First-principles data

Calculations on V$_{4}$Ga$_{2}$O$_{9}$ [C2/c] with r2SCAN+U yield an average atomic basin volume of gallium from Bader analysis of 7.1 Å³, an average atomic basin volume of vanadium from Bader analysis of 7.9 Å³ and an average atomic basin volume of oxygen from Bader analysis of 11.6 Å³.
Calculations on CuIrMg$_{2}$ [P4/mmm] with r2SCAN yield an average atomic basin volume of magnesium from Bader analysis of 5.2 Å³, an average atomic basin volume of iridium from Bader analysis of 29.3 Å³ and an average atomic basin volume of copper from Bader analysis of 19.5 Å³.
With r2SCAN, we obtain for RuEu$_{2}$LiO$_{6}$ [P2$_{1}$/c] an average atomic basin volume of lithium from Bader analysis of 2.9 Å³, an average atomic basin volume of europium from Bader analysis of 14.7 Å³, an average atomic basin volume of ruthenium from Bader analysis of 9.4 Å³ and an average atomic basin volume of oxygen from Bader analysis of 12.4 Å³.
Calculations on Hg$_{3}$Se$_{2}$F$_{2}$ [I2$_{1}$3] with r2SCAN yield an average atomic basin volume of mercury from Bader analysis of 23.2 Å³, an average atomic basin volume of selenium from Bader analysis of 25.0 Å³ and an average atomic basin volume of fluorine from Bader analysis of 15.5 Å³.
With r2SCAN+rVV10, we obtain for Cs$_{4}$AtCl$_{3}$ [Cmmm] an average atomic basin volume of cesium from Bader analysis of 40.9 Å³, an average atomic basin volume of astatine from Bader analysis of 64.2 Å³ and an average atomic basin volume of chlorine from Bader analysis of 41.6 Å³.
With r2SCAN, we obtain for Rh$_{2}$Sc$_{7}$S$_{2}$ [Imm2] an average atomic basin volume of scandium from Bader analysis of 13.1 Å³, an average atomic basin volume of rhodium from Bader analysis of 34.2 Å³ and an average atomic basin volume of sulfur from Bader analysis of 25.8 Å³.
With r2SCAN, we obtain for LaRhGe3 [I4mm] an average atomic basin volume of lanthanum from Bader analysis of 21.8 Å³, an average atomic basin volume of rhodium from Bader analysis of 20.4 Å³ and an average atomic basin volume of germanium from Bader analysis of 19.0 Å³.
With r2SCAN, we obtain for Zn$_{6}$Au$_{2}$Y [P4/mmm] an average atomic basin volume of yttrium from Bader analysis of 15.5 Å³, an average atomic basin volume of gold from Bader analysis of 25.4 Å³ and an average atomic basin volume of zinc from Bader analysis of 14.4 Å³.
Calculations on (NH4)2NaGaF6 [Fm-3m] with r2SCAN yield an average atomic basin volume of sodium from Bader analysis of 8.5 Å³, an average atomic basin volume of gallium from Bader analysis of 6.3 Å³, an average atomic basin volume of nitrogen from Bader analysis of 14.6 Å³, an average atomic basin volume of hydrogen from Bader analysis of 2.2 Å³ and an average atomic basin volume of fluorine from Bader analysis of 15.0 Å³.
Calculations on Zn$_{2}$AgSr [R3m] with r2SCAN yield an average atomic basin volume of strontium from Bader analysis of 22.2 Å³, an average atomic basin volume of silver from Bader analysis of 27.6 Å³ and an average atomic basin volume of zinc from Bader analysis of 22.2 Å³.
With r2SCAN+rVV10, we obtain for La$_{4}$SI$_{5}$ [C2/m] an average atomic basin volume of lanthanum from Bader analysis of 25.3 Å³, an average atomic basin volume of sulfur from Bader analysis of 27.7 Å³ and an average atomic basin volume of iodine from Bader analysis of 46.1 Å³.
With r2SCAN, we obtain for HgAsP [P1] an average atomic basin volume of mercury from Bader analysis of 26.9 Å³, an average atomic basin volume of arsenic from Bader analysis of 23.3 Å³ and an average atomic basin volume of phosphorus from Bader analysis of 21.9 Å³.
Calculations on Am$_{2}$ZnRaS$_{5}$ [I4/mcm] with r2SCAN yield an average atomic basin volume of radium from Bader analysis of 28.6 Å³, an average atomic basin volume of zinc from Bader analysis of 12.5 Å³, an average atomic basin volume of americium from Bader analysis of 19.7 Å³ and an average atomic basin volume of sulfur from Bader analysis of 26.1 Å³.
With r2SCAN+rVV10, we obtain for Cs$_{5}$SbS$_{4}$Br$_{2}$ [Amm2] an average atomic basin volume of cesium from Bader analysis of 39.6 Å³, an average atomic basin volume of antimony from Bader analysis of 19.4 Å³, an average atomic basin volume of sulfur from Bader analysis of 39.4 Å³ and an average atomic basin volume of bromine from Bader analysis of 44.8 Å³.
With r2SCAN, we obtain for SnCrLiS$_{4}$ [Imma] an average atomic basin volume of lithium from Bader analysis of 3.6 Å³, an average atomic basin volume of chromium from Bader analysis of 9.8 Å³, an average atomic basin volume of tin from Bader analysis of 14.6 Å³ and an average atomic basin volume of sulfur from Bader analysis of 27.6 Å³.
Calculations on PuInK$_{2}$Cl$_{6}$ [P2$_{1}$/c] with r2SCAN+U yield an average atomic basin volume of potassium from Bader analysis of 22.4 Å³, an average atomic basin volume of indium from Bader analysis of 31.6 Å³, an average atomic basin volume of plutonium from Bader analysis of 20.5 Å³ and an average atomic basin volume of chlorine from Bader analysis of 36.7 Å³.